{"formula": "triclinic C₈H₆N₂O₂Te₄", "sg": "P1̄, triclinic", "case": "+2% biaxial strain in the (010) plane", "xc": "HSEsol", "remark": "doubtful: the k-mesh, or the interpolation on it, may be too coarse", "calculated bandgap [eV]": 0.23}
{"formula": "hexagonal Mo₂S₈TiZr", "sg": "P6̄m2, hexagonal", "xc": "r²SCAN+D3(BJ)", "volume [Å^3/atom]": 19.2}
{"formula": "trigonal Al₃F₄GaS₄", "sg": "P3m1, trigonal", "xc": "DFT-LDA", "reciprocal of the direction-averaged inverse hole effective mass [m₀]": 1.916}
{"formula": "monoclinic O₆SnV₂", "sg": "C2/c, monoclinic", "case": "on the lattice of Ta2SnO6", "xc": "HSE", "calculated bandgap [eV]": 1.73}
{"formula": "BaLiBi", "sg": "P63/mmc", "xc": "r²SCAN", "elastic stiffness coefficient c13 [GPa]": 17.09, "elastic stiffness coefficient c33 [GPa]": 43.43, "elastic stiffness coefficient c44 [GPa]": 24.75, "ν_VRH": 0.184, "v_L (polycrystal) [km/s]": 3.223, "aggregate shear-wave velocity V_S [km/s]": 2.007}
{"formula": "orthorhombic MnNiY", "sg": "Pmma, orthorhombic", "xc": "GGA-PBEsol", "volume [Å^3/atom]": 16.9}
{"formula": "triclinic C₃₀H₂₀", "sg": "P1̄, triclinic", "case": "at 1 GPa", "xc": "r²SCAN+D4", "remark": "doubtful: the cell isn't fully relaxed", "calculated bandgap [eV]": 1.55}
{"formula": "Sn3GeO8", "sg": "Immm", "case": "-2.4% biaxial strain in the (001) plane", "xc": "HSE", "calculated bandgap [eV]": 3.54}
{"formula": "orthorhombic Cd₄Hg₂SSeTe₄", "sg": "C222, orthorhombic", "xc": "HSE", "heat of formation [eV per atom]": -0.51}
{"formula": "tetragonal LuOSbZn", "sg": "P4/nmm, tetragonal", "xc": "r²SCAN", "volume [Å^3/atom]": 18.9}
{"formula": "orthorhombic HfMgO₅Ti", "sg": "Cmc2₁, orthorhombic", "case": "+2.4% biaxial strain in the (001) plane, other dimensions held", "xc": "GGA-PBEsol", "remark": "doubtful", "average electron effective mass [m₀]": 2.84}
{"formula": "hexagonal In₂NSn", "sg": "P6₃/mmc, hexagonal", "xc": "DFT-LDA", "DOS within ~0.2 eV of E_F [states/eV per atom]": 0.449}